Calculations on triclinic C18H16N2O4 in P-1 (biaxially strained by -3% in the (100) plane) with r²SCAN+D3(BJ) yield an energy relative to the unstrained cell of 0.928 meV/atom and a mean in-plane stress, positive in tension of -0.594 GPa.
With PBEsol+SOC, we obtain for orthorhombic UPt in Cmcm (biaxially strained by +3.6% in the (001) plane) (remark: doubtful: a label or description may not fit the structure that was computed) a net magnetic moment of 0.35 μB per atom. Experiment gives unstrained UPt (CrB type, Cmcm) a saturation moment per atom of 0.1 μB (approximate, magnetization).
With HSE06+BSE, we obtain for CH4N2Se in P21/c a binding energy of the lowest direct exciton of 1.832 eV and a refractive index at 589 nm with excitons of 1.854.
Calculations on Th2FeSnN2As2 in P-4m2 with PBEsol yield a volume of 18.6 Å³ per atom.
Calculations on monoclinic C10H8BrN3O2 in P2_1/m with TASK (remark: doubtful) yield a hole mass (harmonic mean over directions) of 5.710 m_e.
With SevenNet-0 (machine-learned potential), we obtain for monoclinic Mg2ZrSnN4 in P2/m a bulk modulus of 171 GPa.
Calculations on tetragonal CaRhCoP2 in I-4m2 with r2SCAN yield a lattice constant a of 3.965 Å, a lattice constant c of 9.542 Å, a density of 5.841 g/cm³, a mean distance to the nearest neighbour of 2.463 Å, a shortest distance from Co to its first shell of neighbours of 2.317 Å and a longest distance from Co to its first shell of neighbours of 2.317 Å.
With r²SCAN+D3(BJ), we obtain for monoclinic arsenic(III) telluride in C2/m a volume of 28.4 Å³ per atom.